Calculated properties

With r2SCAN, we obtain for a (110)-oriented surface of sodium iodate (Pnma, orthorhombic) (differently terminated) (remark: may be polar) a surface energy of 0.79 J/m2.